First-principles data

Sr11Mg2Si10 in C2/m, (001) surface, ending in half a plane of Sr over Mg and, on the other side, ending in half a plane of Sr over Sr and Si by r2SCAN meta-GGA => mean surface energy 0.85 J/m², mean tensile surface stress averaged over directions 0.3 N/m